First-principles data

| crystal | symmetry | system | functional | calculated band gap [eV] |
|---|---|---|---|---|
| rhombohedral C2GeSi7 | #160 | under 6 GPa pressure | SG4 | 0.00 |
| monoclinic CuIr2Rh2 | #8 | under 20 GPa pressure | HISS | 0.00 |